Relaxed structures from a DFT study of W(CH3)6 adsorbed on Si-terminated tetragonal WSi2(112) precovered with 14.5 Si per nm²

They can include metastable forms and reference structures, such as a clean host or a free molecule. Learned potentials proposed many of the starting structures, and made any amorphous part.

A slab (C6H18Si78W25), relaxed in rev-vdW-DF2 with the first 48 atoms held:
127
Lattice="12.8777 0 0 -3.2607 9.6582 0 0 0 30" pbc="T T F"
Si 3.079 3.092 6
Si 9.518 3.092 6
Si -0.154 6.311 6
Si 6.285 6.311 6
Si 3.051 9.531 6
Si 9.49 9.531 6
Si 5.51 2.3 6.67
Si 11.949 2.3 6.67
Si 2.276 5.519 6.67
Si 8.715 5.519 6.67
Si -0.957 8.739 6.67
Si 5.482 8.739 6.67
W 1.479 1.485 7.321
W 7.918 1.485 7.321
W 4.685 4.705 7.321
W 11.124 4.705 7.321
W 1.451 7.924 7.321
W 7.89 7.924 7.321
Si 3.887 0.671 7.973
Si 10.326 0.671 7.973
Si 0.654 3.89 7.973
Si 7.093 3.89 7.973
Si 3.86 7.109 7.973
Si 10.299 7.109 7.973
Si 3.085 3.098 8.643
Si 9.524 3.098 8.643
Si -0.148 6.317 8.643
Si 6.29 6.317 8.643
Si 3.057 9.537 8.643
Si 9.496 9.537 8.643
W 5.493 2.283 9.294
W 11.932 2.283 9.294
W 2.26 5.503 9.294
W 8.699 5.503 9.294
W -0.973 8.722 9.294
W 5.465 8.722 9.294
Si 1.462 1.468 9.946
Si 7.901 1.468 9.946
Si 4.668 4.688 9.946
Si 11.107 4.688 9.946
Si 1.435 7.907 9.946
Si 7.874 7.907 9.946
Si 3.893 0.676 10.616
Si 10.332 0.676 10.616
Si 0.66 3.896 10.616
Si 7.099 3.896 10.616
Si 3.866 7.115 10.616
Si 10.304 7.115 10.616
W 3.083 3.093 11.333
W 9.519 3.091 11.272
W -0.171 6.319 11.287
W 6.289 6.315 11.326
W 3.049 9.516 11.283
W 9.492 9.533 11.255
Si 5.503 2.265 11.879
Si 11.921 2.291 11.909
Si 2.256 5.498 11.933
Si 8.71 5.513 11.898
Si -1.01 8.723 11.918
Si 5.471 8.716 11.903
Si 1.453 1.465 12.621
Si 4.664 4.692 12.648
Si 7.942 8.004 12.552
Si 7.931 1.461 12.66
Si 11.097 4.704 12.666
Si 1.421 7.937 12.668
W 3.905 0.693 13.231
W 10.354 0.696 13.243
W 0.638 3.918 13.236
W 7.121 3.865 13.175
W 3.842 7.127 13.277
W 10.288 7.124 13.328
Si -0.244 6.334 13.844
Si 9.537 3.123 13.86
Si 6.289 6.205 13.915
Si 3.028 9.541 13.882
Si 2.956 2.979 13.978
Si -0.49 1.834 14.411
Si 5.438 2.488 14.457
Si 8.652 5.478 14.495
Si 5.389 9.012 14.464
Si -1.23 9.079 14.516
Si 1.974 5.915 14.557
Si 8.617 8.629 14.865
Si -0.628 4.063 15.609
Si 4.7 6.083 15.683
Si 4.604 0.378 15.785
Si 9.559 1.47 15.79
Si 7.654 3.216 15.776
Si 10.733 5.995 15.806
Si 3.29 8.052 16.012
Si 3.864 3.865 16.052
Si 7.064 7.154 16.1
Si 0.13 0.526 16.306
Si 1.578 4.533 16.555
Si -0.662 7.572 16.811
Si 5.435 8.938 16.846
Si 2.377 0.173 16.934
Si 5.553 2.354 16.908
Si 8.541 5.327 16.913
Si 11.503 2.254 17.039
Si 1.538 6.797 17.054
H 8.763 1.803 18.811
H 2.967 9.121 18.75
H 7.262 2.495 19.499
H 4.573 7.627 19.527
H 6.661 9.562 19.469
H 5.397 0.756 19.66
C 8.23 2.015 19.751
C 2.694 9.462 19.763
H 2.032 8.714 20.222
H 8.828 2.733 20.335
C 9.815 0.028 20.563
C 4.618 7.823 20.615
W 7.671 0.326 20.91
H 10.349 0.949 20.852
H 5.522 7.352 21.018
H 3.734 7.353 21.081
H 7.027 8.83 21.057
H 5.986 2.157 21.701
C 6.548 1.44 22.329
H 5.896 8.454 22.802
C 5.174 9.276 22.829
H 5.819 0.808 22.859
H 7.127 2.006 23.071
H 8.915 0.493 23.302
H 4.318 8.981 23.458

A slab (C6H18Si78W25), relaxed in rev-vdW-DF2 with the first 48 atoms held:
127
Lattice="12.8777 0 0 -3.2607 9.6582 0 0 0 30" pbc="T T F"
Si 3.079 3.092 6
Si 9.518 3.092 6
Si -0.154 6.311 6
Si 6.285 6.311 6
Si 3.051 9.531 6
Si 9.49 9.531 6
Si 5.51 2.3 6.67
Si 11.949 2.3 6.67
Si 2.276 5.519 6.67
Si 8.715 5.519 6.67
Si -0.957 8.739 6.67
Si 5.482 8.739 6.67
W 1.479 1.485 7.321
W 7.918 1.485 7.321
W 4.685 4.705 7.321
W 11.124 4.705 7.321
W 1.451 7.924 7.321
W 7.89 7.924 7.321
Si 3.887 0.671 7.973
Si 10.326 0.671 7.973
Si 0.654 3.89 7.973
Si 7.093 3.89 7.973
Si 3.86 7.109 7.973
Si 10.299 7.109 7.973
Si 3.085 3.098 8.643
Si 9.524 3.098 8.643
Si -0.148 6.317 8.643
Si 6.29 6.317 8.643
Si 3.057 9.537 8.643
Si 9.496 9.537 8.643
W 5.493 2.283 9.294
W 11.932 2.283 9.294
W 2.26 5.503 9.294
W 8.699 5.503 9.294
W -0.973 8.722 9.294
W 5.465 8.722 9.294
Si 1.462 1.468 9.946
Si 7.901 1.468 9.946
Si 4.668 4.688 9.946
Si 11.107 4.688 9.946
Si 1.435 7.907 9.946
Si 7.874 7.907 9.946
Si 3.893 0.676 10.616
Si 10.332 0.676 10.616
Si 0.66 3.896 10.616
Si 7.099 3.896 10.616
Si 3.866 7.115 10.616
Si 10.304 7.115 10.616
W 9.487 9.533 11.24
W 3.086 3.092 11.324
W 9.516 3.085 11.256
W -0.16 6.327 11.286
W 6.283 6.317 11.332
W 3.044 9.512 11.302
Si 5.507 2.252 11.897
Si 11.922 2.282 11.907
Si 2.261 5.502 11.914
Si 8.714 5.509 11.892
Si 5.47 8.712 11.92
Si -1.03 8.746 11.957
Si 1.442 1.47 12.587
Si 4.694 4.708 12.625
Si 11.1 4.685 12.65
Si 7.953 7.997 12.569
Si 7.924 1.456 12.682
Si 1.426 7.932 12.675
W 10.356 0.702 13.23
W 0.647 3.918 13.193
W 7.137 3.868 13.178
W 3.866 0.704 13.262
W 3.844 7.112 13.314
W 10.316 7.098 13.265
Si 9.559 3.114 13.844
Si -0.209 6.257 13.837
Si 6.346 6.225 13.94
Si 3.017 9.51 13.925
Si 2.958 3.058 13.973
Si -0.519 1.884 14.429
Si 5.428 2.583 14.478
Si 8.744 5.475 14.486
Si 5.392 9.046 14.488
Si 2.057 5.708 14.568
Si -0.911 8.598 14.592
Si 8.798 8.735 14.791
Si 2.685 1.239 15.617
Si -0.492 4.127 15.655
Si 4.785 5.988 15.697
Si 9.657 1.465 15.802
Si 7.763 3.277 15.778
Si -2.044 6.109 15.852
Si 4.941 0.442 15.958
Si 3.462 7.912 16.044
Si 7.196 7.227 16.05
Si 0.417 0.614 16.198
Si 3.807 3.831 16.163
Si 1.369 6.949 16.692
Si 1.594 4.665 16.834
Si 5.691 2.505 16.949
Si 8.63 5.362 16.902
Si 5.54 8.944 16.889
Si 11.669 2.24 17.006
Si -0.805 7.964 17.019
H 9.625 7.732 18.039
H 2.909 1.05 18.171
H -1.78 5.829 18.432
H 1.441 9.366 18.407
H 1.295 1.219 18.936
H 9.378 9.263 18.92
C 2.3 0.787 19.05
C 9.853 8.273 18.971
H -0.196 5.716 19.263
C -1.186 6.207 19.275
H 1.754 7.84 19.31
C 1.179 8.788 19.306
W -0.898 8.313 19.729
H 9.36 7.7 19.78
H 2.78 1.282 19.916
H -1.703 5.872 20.196
H 1.536 9.368 20.177
H 0.445 0.394 20.883
C -2.065 9.334 21.232
H 0.776 6.762 21.282
C -0.005 7.498 21.531
H -2.567 8.55 21.823
H 1.908 0.194 21.896
H 0.462 8.295 22.131
H -0.753 6.997 22.165

A slab (C6H18Si78W25), relaxed in rev-vdW-DF2 with the first 48 atoms held:
127
Lattice="12.8777 0 0 -3.2607 9.6582 0 0 0 30" pbc="T T F"
Si 3.079 3.092 6
Si 9.518 3.092 6
Si -0.154 6.311 6
Si 6.285 6.311 6
Si 3.051 9.531 6
Si 9.49 9.531 6
Si 5.51 2.3 6.67
Si 11.949 2.3 6.67
Si 2.276 5.519 6.67
Si 8.715 5.519 6.67
Si -0.957 8.739 6.67
Si 5.482 8.739 6.67
W 1.479 1.485 7.321
W 7.918 1.485 7.321
W 4.685 4.705 7.321
W 11.124 4.705 7.321
W 1.451 7.924 7.321
W 7.89 7.924 7.321
Si 3.887 0.671 7.973
Si 10.326 0.671 7.973
Si 0.654 3.89 7.973
Si 7.093 3.89 7.973
Si 3.86 7.109 7.973
Si 10.299 7.109 7.973
Si 3.085 3.098 8.643
Si 9.524 3.098 8.643
Si -0.148 6.317 8.643
Si 6.29 6.317 8.643
Si 3.057 9.537 8.643
Si 9.496 9.537 8.643
W 5.493 2.283 9.294
W 11.932 2.283 9.294
W 2.26 5.503 9.294
W 8.699 5.503 9.294
W -0.973 8.722 9.294
W 5.465 8.722 9.294
Si 1.462 1.468 9.946
Si 7.901 1.468 9.946
Si 4.668 4.688 9.946
Si 11.107 4.688 9.946
Si 1.435 7.907 9.946
Si 7.874 7.907 9.946
Si 3.893 0.676 10.616
Si 10.332 0.676 10.616
Si 0.66 3.896 10.616
Si 7.099 3.896 10.616
Si 3.866 7.115 10.616
Si 10.304 7.115 10.616
W 3.083 3.093 11.334
W 9.518 3.091 11.27
W -0.171 6.319 11.289
W 6.29 6.316 11.325
W 3.05 9.517 11.284
W 9.492 9.533 11.256
Si 5.503 2.265 11.879
Si 11.92 2.29 11.909
Si 2.257 5.497 11.936
Si 8.709 5.513 11.893
Si -1.008 8.724 11.916
Si 5.471 8.716 11.908
Si 1.454 1.465 12.622
Si 4.664 4.692 12.646
Si 7.94 8.004 12.552
Si 7.931 1.461 12.659
Si 11.097 4.702 12.666
Si 1.421 7.937 12.668
W 3.907 0.693 13.227
W 10.352 0.695 13.247
W 0.637 3.918 13.236
W 7.12 3.866 13.173
W 3.841 7.126 13.275
W 10.289 7.125 13.326
Si -0.241 6.335 13.844
Si 9.537 3.119 13.859
Si 6.28 6.204 13.915
Si 3.03 9.54 13.884
Si 2.957 2.978 13.982
Si -0.487 1.834 14.408
Si 5.444 2.48 14.461
Si 8.651 5.482 14.473
Si 5.387 9.013 14.482
Si -1.226 9.079 14.509
Si 1.977 5.918 14.563
Si 8.615 8.633 14.867
Si -0.627 4.062 15.616
Si 4.678 6.092 15.681
Si 4.593 0.377 15.779
Si 9.557 1.469 15.798
Si 7.655 3.207 15.769
Si 10.729 5.993 15.79
Si 3.268 8.069 16.044
Si 3.867 3.862 16.058
Si 7.05 7.156 16.09
Si 0.123 0.535 16.306
Si 1.581 4.541 16.556
Si 2.373 0.153 16.91
Si 5.56 2.34 16.919
Si 8.537 5.324 16.868
Si -0.679 7.548 16.853
Si 5.423 8.945 16.88
Si 11.497 2.257 17.05
Si 1.533 6.796 17.096
H 9.453 7.851 18.324
H -2.008 6.06 18.741
C 9.059 8.024 19.336
H 7.99 8.307 19.253
H 9.383 3.973 19.514
H 7.172 4.675 19.52
C -1.796 6.33 19.794
H -1.368 7.348 19.826
H 9.602 8.878 19.78
H 6.559 6.299 19.963
H -1.065 5.617 20.196
C 7.212 5.462 20.283
C 9.587 4.268 20.559
W 9.078 6.396 20.704
H 10.615 3.982 20.81
H 8.891 3.711 21.21
H 6.806 5.059 21.227
H 7.324 8.015 21.746
H -1.618 5.41 22.238
C 8.203 7.566 22.25
C 10.414 6.086 22.396
H 8.843 8.381 22.615
H -2.076 7.079 22.681
H 7.846 6.986 23.112
H 9.81 5.709 23.238

A slab (C6H18Si78W25), relaxed in rev-vdW-DF2 with the first 48 atoms held:
127
Lattice="12.8777 0 0 -3.2607 9.6582 0 0 0 30" pbc="T T F"
Si 3.079 3.092 6
Si 9.518 3.092 6
Si -0.154 6.311 6
Si 6.285 6.311 6
Si 3.051 9.531 6
Si 9.49 9.531 6
Si 5.51 2.3 6.67
Si 11.949 2.3 6.67
Si 2.276 5.519 6.67
Si 8.715 5.519 6.67
Si -0.957 8.739 6.67
Si 5.482 8.739 6.67
W 1.479 1.485 7.322
W 7.918 1.485 7.322
W 4.685 4.705 7.322
W 11.124 4.705 7.322
W 1.451 7.924 7.322
W 7.89 7.924 7.322
Si 3.887 0.671 7.973
Si 10.326 0.671 7.973
Si 0.654 3.89 7.973
Si 7.093 3.89 7.973
Si 3.86 7.109 7.973
Si 10.299 7.109 7.973
Si 3.085 3.098 8.643
Si 9.524 3.098 8.643
Si -0.148 6.317 8.643
Si 6.29 6.317 8.643
Si 3.057 9.537 8.643
Si 9.496 9.537 8.643
W 5.493 2.283 9.294
W 11.932 2.283 9.294
W 2.26 5.503 9.294
W 8.699 5.503 9.294
W -0.973 8.722 9.294
W 5.465 8.722 9.294
Si 1.462 1.468 9.946
Si 7.901 1.468 9.946
Si 4.668 4.688 9.946
Si 11.107 4.688 9.946
Si 1.435 7.907 9.946
Si 7.874 7.907 9.946
Si 3.893 0.676 10.616
Si 10.332 0.676 10.616
Si 0.66 3.896 10.616
Si 7.099 3.896 10.616
Si 3.866 7.115 10.616
Si 10.304 7.115 10.616
W 9.487 9.532 11.237
W 3.084 3.093 11.331
W 9.517 3.084 11.258
W -0.157 6.322 11.274
W 6.28 6.318 11.335
W 3.044 9.515 11.306
Si 5.512 2.259 11.897
Si 11.926 2.279 11.914
Si 2.258 5.501 11.919
Si 8.716 5.509 11.89
Si -1.03 8.748 11.933
Si 5.469 8.713 11.922
Si 1.44 1.463 12.596
Si 4.694 4.712 12.627
Si 11.102 4.679 12.646
Si 7.952 7.995 12.565
Si 7.927 1.461 12.684
Si 1.423 7.931 12.679
W 10.363 0.702 13.232
W 0.649 3.91 13.202
W 7.143 3.875 13.185
W 10.32 7.097 13.243
W 3.871 0.71 13.257
W 3.834 7.117 13.322
Si 9.565 3.119 13.848
Si -0.206 6.251 13.812
Si 6.336 6.227 13.947
Si 3.013 9.52 13.935
Si 2.972 3.072 13.978
Si -0.505 1.841 14.464
Si 5.435 2.587 14.482
Si 8.744 5.501 14.485
Si -0.827 8.563 14.527
Si 5.382 9.061 14.49
Si 2.062 5.712 14.586
Si 8.834 8.754 14.769
Si 2.685 1.244 15.603
Si -0.474 4.115 15.658
Si 4.778 6.012 15.715
Si 9.67 1.469 15.8
Si 7.781 3.299 15.786
Si -2.034 6.087 15.834
Si 4.937 0.456 15.986
Si 7.204 7.251 16.038
Si 3.436 7.934 16.07
Si 3.809 3.848 16.174
Si 0.469 0.534 16.293
Si 1.592 4.704 16.835
Si 1.327 6.996 16.753
Si 5.702 2.524 16.943
Si 8.653 5.398 16.909
Si -0.865 8.03 16.874
Si 5.535 8.959 16.888
Si 11.702 2.213 16.989
H 2.175 1.377 18.578
H 1.071 9.209 18.871
H 3.559 2.322 19.221
H -2.487 9.255 19.307
C 2.636 1.796 19.492
H 5.167 0.976 19.562
C 4.655 0.039 19.813
H 1.925 2.524 19.925
H 0.059 7.343 19.862
C 0.794 0.059 20.311
H 0.193 0.977 20.287
H 2.106 9.023 20.319
C -0.087 7.757 20.87
W 2.804 0.189 20.974
H 4.625 2.39 21.034
H -2.93 9.005 21.022
H -1.003 7.308 21.301
H 0.768 7.463 21.501
C 4.064 1.794 21.762
H 4.785 1.289 22.43
H 3.449 2.47 22.378
C 2.346 0.207 23.047
H -1.548 8.968 23.188
H 1.743 1.091 23.309
H 3.196 0.145 23.738

A slab (C6H18Si78W25), relaxed in rev-vdW-DF2 with the first 48 atoms held:
127
Lattice="12.8777 0 0 -3.2607 9.6582 0 0 0 30" pbc="T T F"
Si 3.079 3.092 6
Si 9.518 3.092 6
Si -0.154 6.311 6
Si 6.285 6.311 6
Si 3.051 9.531 6
Si 9.49 9.531 6
Si 5.51 2.3 6.67
Si 11.949 2.3 6.67
Si 2.276 5.519 6.67
Si 8.715 5.519 6.67
Si -0.957 8.739 6.67
Si 5.482 8.739 6.67
W 1.479 1.485 7.322
W 7.918 1.485 7.322
W 4.685 4.705 7.322
W 11.124 4.705 7.322
W 1.451 7.924 7.322
W 7.89 7.924 7.322
Si 3.887 0.671 7.973
Si 10.326 0.671 7.973
Si 0.654 3.89 7.973
Si 7.093 3.89 7.973
Si 3.86 7.109 7.973
Si 10.299 7.109 7.973
Si 3.085 3.098 8.643
Si 9.524 3.098 8.643
Si -0.148 6.317 8.643
Si 6.29 6.317 8.643
Si 3.057 9.537 8.643
Si 9.496 9.537 8.643
W 5.493 2.283 9.294
W 11.932 2.283 9.294
W 2.26 5.503 9.294
W 8.699 5.503 9.294
W -0.973 8.722 9.294
W 5.465 8.722 9.294
Si 1.462 1.468 9.946
Si 7.901 1.468 9.946
Si 4.668 4.688 9.946
Si 11.107 4.688 9.946
Si 1.435 7.907 9.946
Si 7.874 7.907 9.946
Si 3.893 0.676 10.616
Si 10.332 0.676 10.616
Si 0.66 3.896 10.616
Si 7.099 3.896 10.616
Si 3.866 7.115 10.616
Si 10.304 7.115 10.616
W 3.084 3.093 11.335
W 9.518 3.091 11.271
W -0.171 6.318 11.288
W 6.291 6.315 11.323
W 3.048 9.518 11.283
W 9.492 9.533 11.255
Si 5.502 2.265 11.88
Si 11.921 2.291 11.909
Si 2.257 5.496 11.936
Si 8.71 5.512 11.897
Si -1.011 8.723 11.919
Si 5.471 8.718 11.904
Si 7.942 8.003 12.548
Si 1.454 1.464 12.621
Si 4.665 4.693 12.646
Si 7.93 1.461 12.659
Si 11.097 4.702 12.667
Si 1.421 7.937 12.666
W 3.903 0.691 13.231
W 10.351 0.694 13.242
W 0.638 3.918 13.24
W 7.119 3.866 13.176
W 3.845 7.128 13.27
W 10.289 7.122 13.329
Si -0.243 6.334 13.843
Si 9.537 3.122 13.858
Si 6.284 6.207 13.912
Si 3.032 9.54 13.883
Si 2.959 2.976 13.981
Si -0.49 1.828 14.408
Si 5.448 2.474 14.464
Si 8.646 5.484 14.488
Si 5.395 9.004 14.476
Si -1.223 9.069 14.522
Si 1.978 5.936 14.556
Si 8.613 8.627 14.86
Si -0.629 4.064 15.605
Si 4.683 6.089 15.675
Si 4.602 0.371 15.781
Si 9.543 1.465 15.785
Si 7.654 3.217 15.777
Si 10.725 5.992 15.806
Si 3.278 8.067 16.03
Si 3.877 3.861 16.055
Si 7.051 7.16 16.094
Si 0.141 0.511 16.294
Si 1.59 4.541 16.529
Si -0.67 7.546 16.839
Si 2.381 0.152 16.942
Si 5.564 2.338 16.922
Si 8.534 5.335 16.899
Si 5.423 8.947 16.876
Si 11.502 2.233 16.994
Si 1.545 6.796 17.079
H -0.842 4.943 18.53
H 0.607 3.137 18.963
H 9.841 3.348 19.296
H -1.935 6.041 19.44
C -1.028 5.427 19.508
H -0.165 6.072 19.753
H 1.475 4.407 19.89
H 10.885 1.404 20.043
C 0.807 3.538 19.974
H 9.343 4.853 20.12
C 9.798 3.868 20.272
H 1.326 2.747 20.552
H 9.155 3.275 20.944
C 11.277 1.779 20.999
W -1.024 3.822 21.014
H 12.219 1.241 21.224
H 10.315 6.186 21.451
H 10.553 1.55 21.797
C 10.96 5.529 22.045
H -1.111 6.132 22.496
H 0.402 2.786 22.95
H 10.361 5.099 22.867
C -0.161 3.739 22.953
H 0.559 4.558 23.106
H -0.862 3.725 23.799
